r2SCAN+rVV10 run on regular Hf-O bond near the interface of HfO2/nitrided SiO2 on Si(001), 1.1 Å into the amorphous SiO2 from interface 2, the first interface of SiO2 with HfO2, total charge 0, reaction: Hf-O + H2 → Hf-H + H-O (remark: one path at one site in one model; the bonds that change differ from those named; an end point may not be fully relaxed; not checked against measurements) finished: energy change from the isolated neutral site and gaseous H₂ to the initial state = -0.02 eV, ΔETS vs. neutral site + H₂(g) = 2.53 eV, final-state energy on the reaction path, measured from the unreacted neutral site and isolated H₂ = 1.77 eV
HSE06 run on an O vacancy near the interface of amorphous SiO2 on amorphous InGaZnO4, 2.2 Å into the amorphous InGaZnO4 from interface 1, total charge 0, reaction: the O vacancy + H2 → 2 H on its cations (remark: one path at one site in one model; may include a change elsewhere in the stack; not checked against measurements) finished: energy change from the isolated neutral site and gaseous H₂ to the initial state = 0.45 eV, ΔETS vs. neutral site + H₂(g) = 1.15 eV, final-state energy on the reaction path, measured from the unreacted neutral site and isolated H₂ = 0.39 eV
RPBE run on oxygen vacancy near the a-La₂O₃/a-SiO₂ interface, 0.5 Å into the amorphous La2O3 from interface 1, total charge 0, reaction: the O vacancy + H2 → 2 H on its cations (remark: one path at one site in one model; not checked against measurements) finished: energy change from the isolated neutral site and gaseous H₂ to the initial state = 0.82 eV, ΔETS vs. neutral site + H₂(g) = 0.95 eV, final-state energy on the reaction path, measured from the unreacted neutral site and isolated H₂ = 0.07 eV
RPBE run on a regular As-As bond near the interface of Al2O3 on As-terminated In0.5Ga0.5As(001), 1.2 Å into the In0.5Ga0.5As from interface 1, the upper As-terminated (001) face of In0.5Ga0.5As against Al2O3, total charge 0, reaction: among the atoms of As-As + H2, a step that breaks As-As and H-H and forms As-H and As-H (remark: one path at one site in one model; not checked against measurements) finished: energy change from the isolated neutral site and gaseous H₂ to the initial state = 0.51 eV, final-state energy on the reaction path, measured from the unreacted neutral site and isolated H₂ = 0.91 eV
r2SCAN run on near-interface regular Si-Si bond in Si₄O₅N₂ on Si(001), 0.1 Å into the amorphous Si4O5N2 from interface 2, total charge 0, reaction: Si-Si + H2 → Si-H + H-Si (remark: one path at one site in one model; not checked against measurements) finished: energy change from the isolated neutral site and gaseous H₂ to the initial state = 0.24 eV, final-state energy on the reaction path, measured from the unreacted neutral site and isolated H₂ = 1.34 eV
HISS run on regular Hf-O bond near the interface of monoclinic HfO2(001) on amorphous SiO2, 0.3 Å into the monoclinic HfO2 from interface 1, total charge 0, reaction: Hf-O + H2 → Hf-H + H-O (remark: one path at one site in one model; not checked against measurements) finished: energy change from the isolated neutral site and gaseous H₂ to the initial state = 0.05 eV, ΔETS vs. neutral site + H₂(g) = 1.83 eV, final-state energy on the reaction path, measured from the unreacted neutral site and isolated H₂ = 1.16 eV
RPBE run on non-defect Al-O bond near the interface of a-InGaZn₄O₇ covered by a-Al₂O₃, 0.9 Å into the amorphous Al2O3 from interface 1, total charge 0, reaction: Al-O + H2 → Al-H + H-O (remark: one path at one site in one model; the reactants have a lower arrangement; not checked against measurements) finished: energy change from the isolated neutral site and gaseous H₂ to the initial state = 1.59 eV
r2SCAN+rVV10 run on S vacancy near the interface between amorphous Al₂O₃ and monolayer MoS₂, Al₂O₃ on top, 1.5 Å into the monolayer MoS2 from interface 1, total charge 0, reaction: the S vacancy + H2 → 2 H on its cations (remark: one path at one site in one model; not checked against measurements) finished: energy change from the isolated neutral site and gaseous H₂ to the initial state = 0.01 eV, final-state energy on the reaction path, measured from the unreacted neutral site and isolated H₂ = -0.25 eV
HISS run on regular Al-O bond near the interface of Al2O3 on Ge(001), 0.9 Å into the amorphous Al2O3 from interface 1, the upper (001) face of Ge against Al2O3, total charge 0, reaction: Al-O + H2 → Al-H + H-O (remark: one path at one site in one model; not checked against measurements) finished: energy change from the isolated neutral site and gaseous H₂ to the initial state = 0.10 eV, ΔETS vs. neutral site + H₂(g) = 2.33 eV, final-state energy on the reaction path, measured from the unreacted neutral site and isolated H₂ = 2.24 eV
RPBE run on oxygen vacancy near the a-HfO₂/a-In₃GaZn₂O₈ interface, 2.8 Å into the amorphous In3GaZn2O8 from interface 2, total charge 0, reaction: the O vacancy + H2 → 2 H on its cations (remark: one path at one site in one model; not checked against measurements) finished: energy change from the isolated neutral site and gaseous H₂ to the initial state = 1.26 eV, ΔETS vs. neutral site + H₂(g) = 2.01 eV, final-state energy on the reaction path, measured from the unreacted neutral site and isolated H₂ = 0.85 eV
r2SCAN run on a regular Si-O bond near the interface of orthorhombic Hf0.5Zr0.5O2(100) on amorphous SiO2, 0.6 Å into the amorphous SiO2 from interface 1, total charge 0, reaction: Si-O + H2 → Si-H + H-O (remark: one path at one site in one model; may include a change elsewhere in the stack; not checked against measurements) finished: energy change from the isolated neutral site and gaseous H₂ to the initial state = -0.06 eV, ΔETS vs. neutral site + H₂(g) = 2.69 eV, final-state energy on the reaction path, measured from the unreacted neutral site and isolated H₂ = 2.11 eV
r2SCAN run on regular Si-N bond near the interface of Si2N2O on Si(001), 2.2 Å into the amorphous Si2N2O from interface 1, total charge 0, reaction: Si-N + H2 → Si-H + H-N (remark: one path at one site in one model; not checked against measurements) finished: energy change from the isolated neutral site and gaseous H₂ to the initial state = 0.75 eV, ΔETS vs. neutral site + H₂(g) = 1.60 eV, final-state energy on the reaction path, measured from the unreacted neutral site and isolated H₂ = -0.08 eV
r2SCAN run on regular Si-O bond near the interface of Al2O3 on Si(001), 0.0 Å into the Si from interface 1, the upper (001) face of Si against Al2O3, total charge 0, reaction: Si-O + H2 → Si-H + H-O (remark: one path at one site in one model; not checked against measurements) finished: energy change from the isolated neutral site and gaseous H₂ to the initial state = 0.13 eV, ΔETS vs. neutral site + H₂(g) = 2.50 eV, final-state energy on the reaction path, measured from the unreacted neutral site and isolated H₂ = 1.98 eV
RPBE run on a regular Ga-O bond near the interface of amorphous HfO2 on amorphous InGaZnO4, 1.4 Å into the amorphous InGaZnO4 from interface 2, total charge 0, reaction: among the atoms of Ga-O + H2, a step that breaks Ga-O and H-H and forms Ga-O, In-H, Zn-O and O-H (remark: one path at one site in one model; not checked against measurements) finished: energy change from the isolated neutral site and gaseous H₂ to the initial state = 2.05 eV, final-state energy on the reaction path, measured from the unreacted neutral site and isolated H₂ = 1.93 eV
RPBE run on oxygen vacancy near the a-HfO₂/a-In₂O₃ interface, 0.6 Å into the amorphous In2O3 from interface 1, total charge 0, reaction: the O vacancy + H2 → 2 H on its cations (remark: one path at one site in one model; not checked against measurements) finished: energy change from the isolated neutral site and gaseous H₂ to the initial state = 1.06 eV, ΔETS vs. neutral site + H₂(g) = 2.26 eV, final-state energy on the reaction path, measured from the unreacted neutral site and isolated H₂ = 1.53 eV
RPBE run on oxygen vacancy near the a-Al₂O₃/a-In₃GaZn₂O₈ interface, 5.1 Å into the amorphous Al2O3 from interface 2, total charge 0, reaction: the O vacancy + H2 → 2 H on its cations (remark: one path at one site in one model; not checked against measurements) finished: energy change from the isolated neutral site and gaseous H₂ to the initial state = 1.20 eV, ΔETS vs. neutral site + H₂(g) = 2.17 eV, final-state energy on the reaction path, measured from the unreacted neutral site and isolated H₂ = 0.85 eV
HSE06 run on oxygen vacancy near the a-HfO₂/a-Al₂O₃ interface, 1.9 Å into the amorphous HfO2 from interface 1, total charge 0, reaction: the O vacancy + H2 → 2 H on its cations (remark: one path at one site in one model; not checked against measurements) finished: energy change from the isolated neutral site and gaseous H₂ to the initial state = 0.22 eV, ΔETS vs. neutral site + H₂(g) = 0.34 eV, final-state energy on the reaction path, measured from the unreacted neutral site and isolated H₂ = -1.04 eV
r2SCAN run on oxygen vacancy near the a-HfO₂/a-InGa₃Zn₂O₈ interface, 5.5 Å into the amorphous HfO2 from interface 2, total charge 0, reaction: the O vacancy + H2 → 2 H on its cations (remark: one path at one site in one model; the start was held apart, and is no minimum; the H2 is bound to the site; may include a change elsewhere in the stack; not checked against measurements) finished: energy change from the isolated neutral site and gaseous H₂ to the initial state = 0.71 eV
r2SCAN run on a regular Al-O bond near the interface of amorphous ZrO2 on amorphous Al2O3, 1.0 Å into the amorphous Al2O3 from interface 1, total charge 0, reaction: Al-O + H2 → Al-H + H-O (remark: one path at one site in one model; not checked against measurements) finished: energy change from the isolated neutral site and gaseous H₂ to the initial state = 1.80 eV, ΔETS vs. neutral site + H₂(g) = 2.12 eV, final-state energy on the reaction path, measured from the unreacted neutral site and isolated H₂ = 1.85 eV
r2SCAN run on oxygen vacancy near the a-Al₂O₃/a-InGa₃Zn₂O₈ interface, 1.7 Å into the amorphous InGa3Zn2O8 from interface 2, total charge 0, reaction: the O vacancy + H2 → 2 H on its cations (remark: one path at one site in one model; not checked against measurements) finished: energy change from the isolated neutral site and gaseous H₂ to the initial state = 0.50 eV, final-state energy on the reaction path, measured from the unreacted neutral site and isolated H₂ = 0.37 eV
r2SCAN run on normal Si–Si bond in the vicinity of the Si(001)-SiO₂ interface (model no. 3), 1.6 Å into the Si from interface 1, total charge 0, reaction: Si-Si + H2 → Si-H + H-Si (remark: one path at one site in one model; the reactants have a lower arrangement; not checked against measurements) finished: energy change from the isolated neutral site and gaseous H₂ to the initial state = 0.81 eV
r2SCAN run on vacant O site near the interface of amorphous Al₂O₃ on bixbyite-phase In₂O₃(001), 0.0 Å into the amorphous Al2O3 from interface 2, total charge 0, reaction: the O vacancy + H2 → 2 H on its cations (remark: one path at one site in one model; not checked against measurements) finished: energy change from the isolated neutral site and gaseous H₂ to the initial state = 1.15 eV, ΔETS vs. neutral site + H₂(g) = 1.45 eV, final-state energy on the reaction path, measured from the unreacted neutral site and isolated H₂ = 0.77 eV
RPBE run on a regular Hf-O bond near the interface of amorphous HfO2 on amorphous InGaZn4O7, 0.9 Å into the amorphous HfO2 from interface 1, total charge 0, reaction: Hf-O + H2 → Hf-H + H-O (remark: one path at one site in one model; an end point may not be fully relaxed; the path dips below its start; not checked against measurements) finished: energy change from the isolated neutral site and gaseous H₂ to the initial state = 2.05 eV
HISS run on regular Al-O bond near the interface of amorphous Al2O3 on β-Ga2O3(-201), 1.7 Å into the amorphous Al2O3 from interface 1, total charge 0, reaction: among the atoms of Al-O + H2, a step that breaks Al-O and forms Al-H (remark: one path at one site in one model; an end point may not be fully relaxed; the path dips below its start; not checked against measurements) finished: energy change from the isolated neutral site and gaseous H₂ to the initial state = 2.37 eV